DFT results

crystal & symmetry & case & theory & remark & result \\
\hline
MnFe$_{5}$CoGe & P2/m, No. 10 & under biaxial strain of +3% in the (100) plane, other dimensions fixed & PBEsol & doubtful: the average over energy may be far from the value at the Fermi level itself, and can even change the other way & density of states N(E) averaged over approximately E$_{F}$ ± 0.4 eV 0.973 states/eV per atom \\
Fe$_{3}$CuPtNi$_{7}$ & Pmmm, No. 47 & - & r2SCAN+rVV10 & - & density of states N(E) averaged over approximately E$_{F}$ ± 0.4 eV 0.616 states/eV per atom; spin polarization P close to the Fermi level -54.84 %; largest local spin magnetic moment μ$_{spin}$ 3.282 Bohr magnetons \\
SrY2S3 & P-3m1 & P3m1 order with 17% unlike pairs & WC & doubtful: a label or description may not fit the structure that was computed & density of states N(E) averaged over approximately E$_{F}$ ± 0.4 eV 0.333 states/eV per atom \\
TaPbC2 & P3m1 & - & LDA & - & density of states N(E) averaged over approximately E$_{F}$ ± 0.4 eV 0.352 states/eV per atom \\
CoNiAgSb$_{4}$ & C2/m, No. 12 & under biaxial strain of +1% in the (010) plane, other dimensions fixed & r2SCAN & - & density of states N(E) averaged over approximately E$_{F}$ ± 0.4 eV 0.525 states/eV per atom \\
CrGa & I$\bar{4}$m2, No. 119 & - & r2SCAN & - & density of states N(E) averaged over approximately E$_{F}$ ± 0.4 eV 0.511 states/eV per atom; largest local spin magnetic moment μ$_{spin}$ 3.291 Bohr magnetons \\
Ni$_{9}$GeSb$_{2}$ & P4/mmm, No. 123 & uniaxial [001] strain of -1% & PBEsol & - & density of states N(E) averaged over approximately E$_{F}$ ± 0.4 eV 0.691 states/eV per atom; E$_{strained}$ − E$_{unstrained}$ 0.668 meV per atom; σ (uniaxial, tension positive) -1.782 GPa \\
TaNb$_{2}$WS$_{8}$ & Imm2, No. 44 & with the lattice vectors of TaNb$_{2}$WSe$_{8}$ & LDA & - & density of states N(E) averaged over approximately E$_{F}$ ± 0.4 eV 0.619 states/eV per atom \\